With rev-vdW-DF2 with HSE06 band edges, we obtain for a phosphorus dopant on a dysprosium site (P$_{Dy}$) in bixbyite Dy$_{2}$O$_{3}$ (on the 8a site with 6 O neighbours at a mean 2.28 Å, with the pure elements as reservoirs) (remark: the guest's 4f shell is frozen; not checked against measurements) a midgap formation energy of 6.00 eV and a preferred defect charge q with the electron chemical potential at mid-gap of 2 e.

Calculations on the process H$_{2}$O + SiH(OSiH$_{3}$)$_{3}$ → Si(OH)(OSiH$_{3}$)$_{3}$ + H$_{2}$ in the aqueous phase (undissociated molecules at 1 mol/L in pure water, no explicit solvent) with ωB97M-V/C-PCM//B3LYP-D4 (remark: checked against only a few measurements) yield a Δ$_{r}$G(25 °C) of -93.2 kJ mol⁻¹.

With scalar-relativistic Hartree-Fock, we obtain for a single gas-phase pair of neutral Cr and In atoms (lowest electronic state found, spin-unrestricted) (remark: unlike r2SCAN's) an excess of α over β electrons at an interatomic distance of 2 Å of 7, an excess of α over β electrons at an interatomic distance of 2.2 Å of 7, an excess of α over β electrons at an interatomic distance of 2.4 Å of 7 and an excess of α over β electrons at an interatomic distance of 2.6 Å of 7.

With HSE06 on r2SCAN geometries, we obtain for an O atom (bonded to 1 In and 2 Ga; 2.81 Å from the defect) at interstitial H (charge -1; as H on metal; nearest metals Ga at 1.5 Å, Ga at 2.5 Å, Zn at 2.8 Å, Ga at 3.3 Å and Ga at 3.4 Å) in low-density amorphous InGaZnO$_{4}$ (5.53 g/cm³) (remark: such values missed their lab check; a learned potential made the glass; usually not the lowest form at this charge; includes a lasting rearrangement of the glass) a C_Q(¹⁷O) of 5.16 MHz.

With r2SCAN-D4//ωB97X-D3(BJ), we obtain for the gas-phase dissociative ionization e⁻ + Sc(OMe)3 → Sc(OMe)2⁺ + OCH3 + 2 e⁻ (remark: not checked against measurements) a 0 K thermochemical limit for the reaction of 10.27 eV.

Calculations on NO adsorbed on hydroxylated monoclinic HfO2(-111), with 2.3 terminal OH and 2.3 bridging OH per nm² (coverage 0.76 per nm², intact) with rev-vdW-DF2//r2SCAN+rVV10 (remark: not checked against measurements) yield an electronic adsorption energy ΔE$_{ads}$, exothermic negative of -0.50 eV.

Calculations on the reaction La* + 3 HCOOH(g) → La vacancy holding 3 H + La(HCOO)3(g) at a top La atom (originally bonded to 6 O) on clean h-La$_{2}$O$_{3}$(0001) (1.20 nm² cell) with RPBE//r2SCAN+rVV10 (remark: r2SCAN+rVV10 missed its lab check on which materials etch) yield an overall reaction energy per removed atom of -1.73 eV.

With rev-vdW-DF2, we obtain for a single Ru adatom on bare TiC(100) (remark: the same calculation in r2SCAN+rVV10 missed its lab check on barriers) a hopping diffusion barrier E$_{hop}$ along the lowest-barrier direction of 0.465 eV.

Calculations on the reaction AlH(CH3)2* + TiCl4* → AlH(CH3)2Cl* + TiCl3* on Al-terminated Al3Ti(110) with rev-vdW-DF2 (remark: this method missed its lab check; the program warned about an electronic state) yield an activation barrier with respect to the separately adsorbed reactants of 0.48 eV.

Calculations on the reaction C2H2N3* + H2 → triazole + H* at a full inhibitor layer of 1,2,4-triazole (bound by triazole + OH* → C2H2N3* + H2O; 3.4 per nm²) on amorphous SiO2 with 4.1 OH per nm² (1.45 nm² cell) with optB88-vdW//r2SCAN+rVV10 (remark: r2SCAN+rVV10 missed its lab check on layers' densities and losses; one patch of a glass that a learned potential made; the slab has a lower form) yield an activation energy from the adsorbed state of 1.45 eV, a transition-state energy referenced to the reactants at infinite separation of 1.30 eV, a reaction energy before product desorption, relative to the separated reactants of -0.03 eV, a reaction energy from the separated reactants to the separated products of 0.79 eV and a desorption energy E$_{des}$ of the gas-phase product of 0.83 eV.

With RPBE//rev-vdW-DF2, we obtain for the surface reaction MoO$_{2}$(NH$_{2}$)Br$_{2}$(ads) + H(ads) → MoO$_{2}$(NH$_{2}$)Br(ads) + HBr(ads) on Mo/N-terminated β-Mo$_{2}$N(001) (remark: a much lower path may exist; only an estimate, as no saddle converged) an activation barrier with respect to the separately adsorbed reactants of 1.78 eV.

With r2SCAN+rVV10, we obtain for CH$_{3}$ adsorbed on bare TiSi$_{2}$(001), Strukturbericht type C54 (coverage 0.64 per nm², intact) (remark: the thin slab distorts; the surface is metastable, as it has a lower form) a minimum C-Si distance between adsorbate C and surface Si of 1.95 Å and a largest-magnitude change in C-H bond length on adsorption (signed) of 0.038 Å.

With HSE06 on r2SCAN geometries, we obtain for SiGe (F-43m) with B on 3.7% of the Si sites (8.7×10²⁰ cm⁻³) (ordered alloy, periodic array of neutral dopants, at the undoped r2SCAN lattice, no spin-orbit coupling) (remark: not checked against measurements) a number of valence-band holes per acceptor of 1 and a calculated energy gap of the pure host crystal of 1.100 eV.

With scalar-relativistic r2SCAN, we obtain for an isolated pair of neutral Ru and Hg atoms (lowest electronic state found, classical scattering by the repulsive part of the potential, Hg striking Ru at rest, by laboratory energy) (remark: not checked against measurements) a nuclear stopping cross section per target atom at a projectile energy of 298 eV of 730 eV Å², a nuclear stopping cross section per target atom at a projectile energy of 895 eV of 1410 eV Å², a nuclear stopping cross section per target atom at a projectile energy of 2985 eV of 2750 eV Å² and a nuclear stopping cross section per target atom at a projectile energy of 8954 eV of 4660 eV Å².

Calculations on gaseous Htriaz (name: 1,3-diisopropyltriazene) with binary-encounter-Bethe (BEB) theory on Hartree-Fock orbitals with an ωB97M-V threshold (remark: not checked against measurements) yield a 70 eV total electron ionisation (EI) cross-section of 21.1 Å², a 100 eV total electron ionisation (EI) cross-section of 20.8 Å², a 200 eV total electron ionisation (EI) cross-section of 16.8 Å², a 500 eV total electron ionisation (EI) cross-section of 9.94 Å² and a 1000 eV total electron ionisation (EI) cross-section of 6.05 Å².

Calculations on an isolated pair of neutral Sr and W atoms (lowest electronic state found, relative to the separate atoms) with scalar-relativistic LDA (remark: not checked against measurements; lacks spin-orbit coupling, which matters here) yield a potential energy of interaction with the atoms 1.8 Å apart of 4.556 eV, a potential energy of interaction with the atoms 2 Å apart of 1.172 eV, a potential energy of interaction with the atoms 2.2 Å apart of -0.239 eV, a potential energy of interaction with the atoms 2.4 Å apart of -0.861 eV, a potential energy of interaction with the atoms 2.6 Å apart of -1.275 eV and a potential energy of interaction with the atoms 2.8 Å apart of -1.610 eV.